First-principles data

Calculations on HgZnSe₂ [P4₁22] with r2SCAN meta-GGA yield a D_calc of 6.37 g/cm^3, an energy above the lowest-energy combination of other phases of 84 meV atom⁻¹ and a cohesive energy (E_coh) of 2.22 eV/atom.
With r2SCAN, of the electrons alone, at long wavelengths, we obtain for Ba3Hf2O7 [I4/mmm] a refractive index anisotropy (Δn) of 0.012 and a refr. index of 2.040.